Simulation summary

rev-vdW-DF2 predicts that the band of the Si-H stretch of SiH2 bonded to C and Si (2 modes per cell) at the reacting site after the step SiH3CH3(g) → SiH2CH3* + H* (at two bonded surface atoms (bare Si and bare Si)) on otherwise H-covered Si(110) (1.3 nm² cell) (remark: the product may have lower forms) has a mean length of the bonds involved in the stretch of 1.497 Å.